{"compound": "LiInSnTe3Se", "space_group": "#1", "method": "rMS-RPBEl", "hole mass (harmonic mean over directions) [m_e]": 0.348}
{"compound": "InGa2AlO6", "space_group": "R-3", "method": "r²SCAN", "hole mass (harmonic mean over directions) [m_e]": 1.881}
{"compound": "K2NaSc3Se6", "space_group": "#8", "method": "GGA-PBEsol", "remark": "doubtful", "hole mass (harmonic mean over directions) [m_e]": 0.412}
{"compound": "Cd2Ga2O5", "space_group": "#160", "method": "r²SCAN", "remark": "doubtful", "hole mass (harmonic mean over directions) [m_e]": 1.231}
{"compound": "Ge2Sn2S3Te", "space_group": "#38", "method": "LDA", "hole mass (harmonic mean over directions) [m_e]": 0.436}
{"compound": "CsNa2I3", "space_group": "#164", "method": "LDA", "hole mass (harmonic mean over directions) [m_e]": 0.720, "shear modulus (Hill average) [GPa]": 8.73, "Young's modulus (Hill average) [GPa]": 22.90, "elastic constant C11 [GPa]": 28.32, "elastic constant C12 [GPa]": 12.10}
{"compound": "Rb2Ra2S3", "space_group": "#12", "method": "r2SCAN+D4", "remark": "doubtful", "hole mass (harmonic mean over directions) [m_e]": 1.173}
{"compound": "PtO2F2", "space_group": "#2", "method": "TASK", "hole mass (harmonic mean over directions) [m_e]": 3.561}